First-principles data

formula, symmetry, case, method, remark, electron effective mass [m_e]
C14H12F12I2N2, P-1, -, LDA, doubtful, 1.76
alpha-elemental nitrogen, Pa-3, at 1 GPa, LDA, -, 1.19
BaNiO3, P63mc, +1% biaxial strain in the (10-10) plane, PBEsol, doubtful, 1.42
CsRbLi2SSe, Amm2, -, HSE06, -, 0.37
Hg3Cd5S7Se, P3m1, -, AM05, -, 0.06
Al5InP2As4, P3m1, -, r2SCAN, -, 0.33
Ga4Al3InAs6Sb2, Cm, +2.4% uniaxial strain along [100], PBEsol, doubtful: the gap is so narrow that the bands may be inverted, 0.04
F, R-3m, -, r2SCAN+D4, -, 1.90